Simulation summary

cubic perovskite SrFeO3 [Pm-3m] was studied in r²SCAN, where its ΔHf equals -2.29 eV/atom.
Mg₄ZnSe₅ [R3m] was studied in DD-r2SCANH with spin-orbit coupling, where its calculated band gap Eg equals 3.71 eV.
Within r2SCAN+rVV10, a (11-26) slab of La₄Ti₃O₁₂ [R-3] is found to have a surface energy γ of 1.40 J/m2.
Within r²SCAN, MoBe [Pm-3m] is found to have a charge-current spin polarization Pj (majority spin positive) of 0.00 %, a smallest principal value of the plasma frequency tensor of 7.80 eV, an intraband plasma frequency maximised over crystal directions of 7.80 eV, a resistivity × mean free path (ρλ) of 5.2 10⁻¹⁶ Ω m², a ρ × λ (best axis) of 5.2 10⁻¹⁶ Ω m² and a worst-axis ρλ product of 5.2 10⁻¹⁶ Ω m².
Hf2O [P-31m] (start: r²SCAN) was studied in G₀W₀@r2SCAN, where its G0W0 electron lifetime at 2 eV equals 8.4 fs, its G0W0 electron inelastic mean free path at 2 eV equals 3.3 nm, its hot-hole lifetime at 2 eV (G0W0) equals 3.4 fs, its hole IMFP at 2 eV (G0W0) equals 1.0 nm and its G0W0 electron inelastic mean free path at 5 eV equals 0.5 nm.
A (11-20) slab of hexagonal ErInO₃ was studied in r²SCAN (remark: 4f levels left out), where its valence band maximum below the vacuum level equals 6.01 eV.
Ba₂MnSe₃ [Pnma] was studied in Boltzmann equation in r2SCAN+rVV10 (remark: without scattering by spins), where its max/min LTC anisotropy at 300 K (DFT-r2SCAN + BTE) equals 1.90, its r2SCAN BTE phonon thermal conductivity κph in the direction of poorest heat conduction at 300 K equals 1.39 W m-1 K-1 and its mean phonon thermal conductivity κph at 300 K calculated using r2SCAN with van der Waals corrections equals 1.88 W m-1 K-1.
Within an optimally tuned hybrid (PBE-based), 4H-ZnS [P63mc] is found to have a tuned fraction of short-range exact exchange of 32.5 % and a spread Ω of the Wannier function used in the optimal tuning of 2.01 Å².
Within r2SCAN+rVV10, β-K₂Hg₃Ge₂S₈ is found to have a net spin moment of 0.00 μB/atom.
defect chalcopyrite HgGa₂Te₄ was studied in a fit to the RPA's screening (on r2SCAN's bands), where its screening parameter equals 1.15 Å⁻¹.
Within r2SCAN, with independent particles, Cr23C6 [Fm-3m] is found to have a film extinction coefficient at 193 nm of 2.36 and an index of refraction of the film at 193 nm of 1.56.
Within r²SCAN, Li2Ni3F8 [P4332] (temperature: 300) is found to have a r2SCAN BTE 4ph share of heat-carrying phonon scattering at T = 300 K of 6.6 % and a mean free path above which phonons carry half of the heat at 300 K (Boltzmann transport, r²SCAN) of 67.1 nm.
Within r2SCAN+rVV10, a (20-1) slab of YSc₂Te₄ [C2/m] is found to have a vacuum work function of 4.01 eV.
PtSeO₄ [C2/c] was studied in r²SCAN, where its bulk modulus B equals 29 GPa.
Hf₅Si₃ [P6₃/mcm] was studied in the bands' velocities (r2SCAN, with PBEsol's spin-orbit correction), where its Drude plasma frequency from r2SCAN, SOC-corrected where applicable equals 2.87 eV.
Sr3LaNb3O12 [R3] was studied in DD-r2SCANH with spin-orbit coupling, where its calculated band gap Eg equals 5.54 eV.
Within r2SCAN+U, CuV₂(PO₄)₃ [R-3c] is found to have a theoretical density of 3.46 g/cm³ and a decomposition energy (negative if stable) of 24 meV/atom.
Within the Boltzmann equation for a metal (r2SCAN, scaled by Ziman's formula, with PBEsol's spin-orbit correction), Zr₅Sb₃O [P6₃/mcm] is found to have a phonon-limited resistivity at 77 K from the Ziman formula (r2SCAN, including any spin-orbit correction) of 20.43 μΩ·cm.
Within r2SCAN+DMFT at 600 K with a fixed double counting, Fe₆Ga₂Al [P-3m1] (double counting: fixed, bands: r2scan, kelvin: 600, wavelength: 5000) is found to have a paramagnetic gap from the DMFT optics calculation of 0.0 eV, a DMFT reflectance at 5000 nm of 82 %, a DMFT absorption coefficient at 5000 nm of 25.8 per μm, a ratio of DMFT to DFT optical spectral weight up to 0.5 eV of 94 %, a flat-surface solar absorptivity calculated by DMFT of 41.8 % and a DMFT luminous transmittance of a 10 nm thick metallic film of 26 %.
MoTeSe [P-3m1] was studied in r2SCAN+D4, where its net spin moment equals 0.00 μB/atom.
Ag2InGaTe2Se2 [C2] was studied in r2SCAN+rVV10, where its modulus of rigidity equals 14 GPa and its E-modulus equals 39 GPa.
HfTaNi₆ [P-6m2] was studied in r²SCAN, where its charge-current spin polarization Pj (majority spin positive) equals 0.00 %, its smallest principal value of the plasma frequency tensor equals 2.58 eV, its intraband plasma frequency maximised over crystal directions equals 4.05 eV, its resistivity × mean free path (ρλ) equals 19.0 10⁻¹⁶ Ω m², its ρ × λ (best axis) equals 9.9 10⁻¹⁶ Ω m² and its worst-axis ρλ product equals 35.3 10⁻¹⁶ Ω m².
Hf₅O₂N₅ [C2/m] was studied in r²SCAN, where its volume per atom equals 11.6 A^3/atom.
The (101) surface of Sc5Rh [C2/m] was studied in GGA-PBEsol (remark: perhaps lowered by a distortion), where its surface energy γ equals 1.23 J/m2.